Simulation summary

titanium(III) nitride (TiN) (space group Fm-3m), fluorine trapped by the nitrogen vacancy, F coordination: 6 Ti + 12 N, incl. E<sub>f</sub> of the N vacancy, μ_F from F<sub>2</sub>(g), μ_N from elemental N / PBEsol on rescaled r²SCAN geometries (remark: not checked against measurements) / solution energy without ZPE correction: -0.13 eV / solution energy including r2SCAN zero-point energy: -0.11 eV
aqueous cleavage of the Si-Sb bond of SiH2(OH)-SbH2 (a cluster model of antimony-doped silicon) by OH⁻, adduct-free direct alternative to the lowest reaction path identified, at 1 M etchant with 3 more explicit waters / ωB97M-V/C-PCM//B3LYP-D4 (remark: this method missed its lab check) / Gibbs free energy barrier at 25 °C (largest rise from the reactants or any preceding minimum): 54.6 kJ/mol
a-GaZnO (Ga:Zn = 1:5), Zn atom (bonded to 3 O; 3.86 Å from the defect) at an O vacancy holding one H (charge -1; as H on metal; the missing O was bonded to 4 Zn; nearest metals Zn at 1.7 Å, Zn at 2.1 Å, Zn at 2.2 Å, Zn at 2.7 Å and Ga at 3.1 Å) / LAK on r²SCAN geometries (remark: such values missed their lab check; a learned potential made the glass; it may ionize in a larger cell; metals trap two of the electrons, and in HSE06 such forms are almost never as stable as charge +1) / ⁶⁷Zn NMR quadrupolar coupling parameter C_Q: 45.7 MHz
Zn-Si co-doped wurtzite AlN with 25% Zn and 25% Si on the cation sites, cell and ions relaxed to zero stress, single Al<sub>24</sub>Zn<sub>12</sub>Si<sub>12</sub>N<sub>48</sub> SQS cell / r²SCAN+rVV10 (remark: this method missed its lab check) / electromechanical coupling coefficient k_t²: 3.3 %
Ba:HfO<sub>2</sub> in the non-polar Pbcn phase, with Ba on 3.12% of cation sites and compensating V_O on 1.56% of O sites, epitaxially strained to the (001) plane of the polar phase at -1% biaxial strain, in its own lowest-energy orientation, single Hf<sub>31</sub>BaO<sub>63</sub> SQS / DFT (PBEsol) (remark: not checked against measurements) / ΔE vs. polar Pca21 film: 61.0 meV per formula unit
wurtzite aluminium nitride (space group P6<sub>3</sub>mc), pair made of zinc substituting for aluminum and a nitrogen vacancy defect, most stable geometry for each charge state / hybrid DFT (HSE06) (remark: not checked against measurements) / relaxation volume of the defect with charge 0: 1.0 Å3 / formation energy sensitivity to equibiaxial tensile strain in the (001) plane for the defect with charge 0, ∂E<sub>form</sub>/∂ε: -9 meV/% / strain sensitivity of the defect formation energy under [100] uniaxial tensile stress, signed minimum over orientations (q = 0): -10 meV/% / dE_f/dε for uniaxial stress ∥ [100] (ε > 0 in tension, q = 0, max. over orientations): 0 meV/%
CHC(O)CHCCHC* on Ru(0001) / rev-vdW-DF2 (remark: this method missed its lab check) / energy of formation from CH<sub>4</sub>(g), H<sub>2</sub>O(g) and H<sub>2</sub>(g): 6.02 eV
Al (fcc) sigma-9 (221)[1-10] symmetric tilt boundary containing Bi, most favorable segregation site, 1 solute per 0.96 nm² / DFT (r2SCAN) / shortest Bi-Al distance from the solute: 2.80 Å / net Bader charge of the Bi solute: -0.82 e / Voronoi volume of the Bi solute: 20.6 Å3
solid Cu(C13H17N2)2 (C13H17N2 has SMILES CCN=C(C)C=C([N-]C)c1ccccc1), molecular crystal, space group P-1, Z = 2 in the primitive cell / r²SCAN-D4//rev-vdW-DF2 (remark: the same calculation in rev-vdW-DF2 missed its lab check on differences between like compounds) / static energy of sublimation ΔE<sub>sub</sub>, phonons and molecular vibrations excluded: 152.9 kJ/mol / ΔH<sub>sub</sub>(298 K) estimated as ΔE<sub>static</sub> − 2RT: 147.9 kJ/mol / DFT-D4 dispersion term in the electronic sublimation energy: 107.8 kJ/mol
Mn substituting for Sc at the Σ5 (310)[001] symmetric tilt grain boundary in L12 Al3Sc, one solute atom per 1.06 nm² / RPBE (remark: not checked against measurements) / effect of solute on work of separation, per solute atom, Rice-Wang (positive = cohesion-enhancing, negative = embrittling), ground-state solute site on either fracture surface: -0.18 eV
dehydrated amorphous SiO<sub>2</sub> with strained, exposed Si sites and 1.4 free OH/nm², N atom (bonded to 2 H and C, and to Si of the surface) of intact adsorbed aniline, 0.69 nm⁻² coverage / PBEsol ΔSCF on r²SCAN+rVV10 geometries (remark: its lab check passed, but had no case like this; one small patch, and a learned potential made the glass; the surface is metastable, as it has a lower form) / N 1s core-electron binding energy (CEBE) from the adsorbate-free substrate's vacuum level on a scale anchored to one measured line: 407.57 eV
gas-phase unimolecular decomposition of the LuF<sub>3</sub> cation to LuF<sub>2</sub> + F⁺ / ωB97M-V//ωB97X-D3(BJ) (remark: not checked against measurements) / energy of dissociation at 0 K: 11.41 eV
NH<sub>3</sub> adsorbed on bare θ-TaN(0001), ending in Ta, molecular adsorbate, areal density 1.12 nm⁻² / r²SCAN+rVV10 (remark: the surface is metastable, as it has a lower form) / Bader charge on the adsorbate (net, positive for electron loss): 0.04 e / ΔΦ<sub>ads</sub>: -1.01 eV
zircon-type ZrSiO<sub>4</sub>, sodium diffusing interstitially, path: the lowest for long-range travel along one line, charge +1 / DFT (r2SCAN) (remark: not checked against measurements) / migration energy: 0.17 eV / migration volume ΔV<sub>m</sub> = ∂E<sub>m</sub>/∂P: 0.6 Å3 / rate of change of the diffusion barrier with equibiaxial tensile strain in the (001) plane: -25 meV/% / change in migration barrier per unit tensile strain, uniaxial stress along [100]: -12 meV/%
isolated neutral V–Ir diatomic system, screened-to-unscreened ratio of the internuclear potential, for the lowest state found / scalar-relativistic r²SCAN (remark: not checked against measurements) / interatomic screening function at 0.3 Å separation: 0.116 / interatomic screening function at 0.35 Å separation: 0.0902 / interatomic screening function at 0.4 Å separation: 0.0703 / interatomic screening function at 0.45 Å separation: 0.0554 / interatomic screening function at 0.5 Å separation: 0.0442 / interatomic screening function at 0.6 Å separation: 0.0291
amorphous Al2O3 with 7.2 OH per nm², reaction PH3 → PH2* + H* (with the H going to the surface's O), 1.11 nm² cell, gas at 10 Pa / transition-state theory on rev-vdW-DF2//r²SCAN+rVV10 (remark: this method missed its lab check on sticking probabilities; one patch of a glass that a learned potential made; other bonds change too; the slab has a lower form) / common logarithm of the rate coefficient for the reverse process (per second) at 250 °C: 6.8
ZrO<sub>2</sub>, tetragonal, S.G. P42/nmc, cation sites 12.5% Al and 6.25% W, cell and ions relaxed to zero stress, single Zr<sub>26</sub>Al<sub>4</sub>W<sub>2</sub>O<sub>64</sub> SQS cell / hybrid DFT (HSE06) (remark: not checked against measurements; the tetragonal cell is distorted, and is tetragonal only on average) / average ion-clamped dielectric constant ε<sub>∞</sub>: 4.57
Al on Si's site in a stack of amorphous SiO<sub>2</sub> between W(110) electrodes with 1.8 more O per nm², within the amorphous SiO<sub>2</sub> layer, d = 9.5 Å from the electrode's outermost plane, interface 1, 4 O neighbours, 8.8×10¹³ cm^-2 / LAK (remark: one site in one model) / formal charge state of the defect at the electrode's E<sub>F</sub>: -1 e
an isolated pair of neutral Cr and Ta atoms, lowest electronic state found, head-on collision, by centre-of-mass energy / scalar-relativistic LDA (remark: not checked against measurements; lacks spin-orbit coupling, which matters here) / apsis of the collision at 1 eV: 1.504 Å / apsis of the collision at 3 eV: 1.460 Å / apsis of the collision at 10 eV: 1.364 Å / apsis of the collision at 30 eV: 1.224 Å / apsis of the collision at 100 eV: 1.025 Å
the aqueous half-reaction [MoF2(OH)2(H2O)2] + e⁻ ⇌ [MoF2(OH)2(H2O)2]⁻ / LC-ωPBE-D3(BJ)/SMD//B3LYP-D4 with no outer waters and a literature proton hydration energy (remark: the same calculation in ωB97M-V/SMD missed its lab check; the method's mean absolute error on like measurements is 0.44 V) / standard electrode potential relative to the standard hydrogen electrode (SHE): -0.79 V
Al(dmap)(CH3)2 adsorbed on Ni(111), dmap: 1-dimethylamino-2-propoxide / rev-vdW-DF2 / intramolecular C–N bond length of the adsorbed species: 1.48 Å
amorphous Si4O5N2, one triplet O2 molecule / rev-vdW-DF2 on r²SCAN+rVV10 geometries (remark: not checked against measurements; a learned potential made the glass; the search can miss sites where the gas takes an electron or reacts) / energy of solution at the energetically preferred site (w.r.t. the free gas, negative means bound, median of 5 model cells): -0.12 eV
gas-phase reaction Al(CH3CH(CH2)CH3)2(Me-amd) → Al(CH3CH(CH2)CH3)(Me-amd)(CH3) + CH3CHCH2, Me-amd: N,N'-dimethylacetamidinate / r²SCAN+rVV10//PBE0-D3(BJ) (remark: the same calculation in ωB97M-V missed its lab check on main-group barriers) / one-step enthalpy of activation, 298 K: 199.5 kJ/mol
a single Ti adatom at a close-packed step of Cu(100) / r²SCAN+rVV10 (remark: this method missed its lab check on barriers) / activation energy for adatom hopping on the upper terrace: 0.392 eV / migration barrier along the step bottom, by hopping: 0.242 eV / barrier for adatom descent by rolling over the step edge, from the upper-edge site: 0.920 eV / Schwoebel barrier for hopping over the step edge (descent saddle less terrace saddle): 0.680 eV / activation energy for step descent via the exchange mechanism, starting at the upper edge: 0.448 eV / E<sub>ES</sub> (exchange), descent saddle relative to terrace saddle: 0.209 eV